Simulation summary

## amorphous Ga-Zn mixed oxide with a molar Ga-to-Zn ratio of 2:1, Ga atom (with a share of the trapped electrons; neighbours O at 1.86, 1.86 and 2.10 Å; nearest metal Ga at 2.38 Å; 2.36 Å from the defect) at interstitial H (charge -1; as a hydroxyl; nearest metals Ga at 2.4 Å, Ga at 2.4 Å, Ga at 2.5 Å, Ga at 2.5 Å and Ga at 2.6 Å)
HSE06 ΔSCF on r²SCAN geometries results
remark: not checked against measurements; a learned potential made the glass; metals trap two of the electrons, and in HSE06 such forms are almost never as stable as charge +1; without the cell's charged background, about 0.2 eV higher per unit of positive charge
core-level Ga 2p binding-energy shift (relative to its element's mean in the defect-free film): -0.20 eV